Q: What does r2SCAN+rVV10//rev-vdW-DF2 give for the reaction CCHCC* → CCCC* + H* on Al/Ru-terminated RuAl(110) (remark: not checked against measurements; the slab's lower magnetic state isn't used)?
A: The ΔEr (each adsorbed species calculated separately) is 0.07 eV.

Q: What does DFT-r2SCAN give for sigma-9 (221)[1-10] symmetric tilt grain boundary in bcc Mo containing Ir (solute at its minimum-energy site, area per solute 0.89 nm²)?
A: The nearest Mo neighbour distance from the Ir solute is 2.45 Å, the net Bader charge of the Ir solute is -1.45 e and the Voronoi atomic volume of segregated Ir is 14.8 Å3.